## 4H-SiC in #186, silicon-site scandium next to carbon-site fluorine, 4H polytype, charge +1, spin 1/2, on the hexagonal site of C and the quasi-cubic site of Si, about Cs symmetry, nucleus: Si with 4 C at 1.87 to 1.90 Å, 2.92 Å from the atom with the most spin, mean of 2 alike
DD-PBE0 on HSE06 geometries results
remark: the isotropic part lacks core polarization
isotropic ²⁹Si hyperfine coupling a: -28.8 MHz
axial ²⁹Si hyperfine coupling b (A∥ = a + 2b): -2.11 MHz